DFT results

According to r2SCAN+rVV10, the ligand transfer O* + Hhfac → O-H* + hfac*, which hands hfac to a top Ti atom (originally bonded to 5 O) on (110) face of rutile TiO2 without adsorbates (surface area of 1.15 nm² per cell) (remark: sensitive to the slab's thickness) has an O-Ti separation at the saddle point (bond formed in the reaction) of 2.27 angstrom, a H-O separation at the saddle point (bond formed in the reaction) of 2.08 angstrom, a hydrogen-oxygen distance in the transition-state geometry, for the bond that breaks of 0.98 angstrom and a lower bound on the imaginary frequency of the first-order saddle point of 74 cm⁻¹.